DFT results

Q: What does PBEsol give for the (001) face of MnP-type PtSi (5.9 Å thick film)?
A: The mean nearest-neighbour distance is 2.407 Å, the distance between the top and bottom atomic planes of the slab is 4.853 Å and the separation of the closest pair of atoms is 2.385 Å.

Q: What does r2SCAN give for a F_{C} center (next to 2 Hf and 4 Ta) in TaHfC2 in #123 (1 out of 16)?
A: The lattice parameter a is 3.236 Å, the unit cell dimension c is 4.529 Å, the mean dopant-site bond length (CN = 6) is 2.474 Å and the ΔV/V (per-atom volumes) is 1.295 %.